First-principles data

A zirconium dopant on a titanium site (Zr_Ti) in GaTi2N [P6_3/mmc] (substituted fraction x = 1/16) was studied in DFT (LDA) (remark: doubtful: it includes the strain energy of another functional's geometry), where its substitution energy equals 0.49 eV. Within MACE-MPA-0 (machine-learned potential), Bi substituting for Pb (site 3 of 4) in Pb4SnSe2Te3 [Fmm2] (1 in 12) (remark: doubtful) is found to have a substitution energy of 0.59 eV. Within hybrid DFT (HSE06), a zinc dopant on a copper site (Zn_Cu) (site 1 of 3) in Cu5Pt3 [Cmmm] (substituted fraction x = 1/20) is found to have a substitution energy of -0.92 eV. A palladium dopant on a silicon site (Pd_Si) in magnesium orthosilicate [P-3m1] (substituted fraction x = 1/6) was studied in hybrid DFT (HSE06), where its substitution energy equals 9.84 eV.